Calculated properties

1. amorphous InGaZnO4, O atom (neighbours In at 2.08 Å (which has 5 O), In at 2.17 Å (5 O), In at 2.19 Å (5 O), Zn at 2.25 Å (5 O); 2.54 Å from the defect) at an O vacancy (charge +1; the missing O was bonded to 3 In and 1 Ga; nearest metals In at 2.1 Å, In at 2.3 Å, Ga at 2.3 Å, In at 2.5 Å and Ga at 3.4 Å): DFT (r2SCAN) (remark: not checked against measurements; a learned potential made the glass; it may ionize in a larger cell; this form is never the stable one in HSE06) A_iso(¹⁷O) -70.3 MHz, smallest-magnitude principal value of the ¹⁷O hyperfine tensor -65.3 MHz, ¹⁷O hyperfine principal value (intermediate in magnitude) -66.4 MHz, principal ¹⁷O hyperfine coupling constant of largest magnitude -79.3 MHz